{"formula": "free-standing (110) slab of monoclinic (P21/c) HfO2 with 8 cation layers", "case": "pristine surface, (2×1) cell", "xc": "r²SCAN+rVV10", "remark": "not checked against measurements", "effective coordination number in cation layer 1 (counted from the surface, mean of both faces)": 5.3, "effective coordination number in cation layer 2 (counted from the surface, mean of both faces)": 6.5, "effective coordination number in cation layer 3 (counted from the surface, mean of both faces)": 6.7, "effective coordination number in cation layer 4 (counted from the surface, mean of both faces)": 6.7}